Simulation summary

Q: What does GGA-PBEsol give for YInO3 (R32)?
A: The lowest q = 0 optical phonon frequency ν_opt (minus sign if imaginary) is 134.2 cm^-1.